{"compound": "Na2MgGeO4", "space_group": "#12", "method": "GGA-PBE", "remark": "doubtful: it includes the strain energy of another functional's geometry", "formation enthalpy [eV/atom]": -1.92}
{"compound": "Al3Au", "space_group": "I4/mmm", "method": "r²SCAN", "formation enthalpy [eV/atom]": -0.10}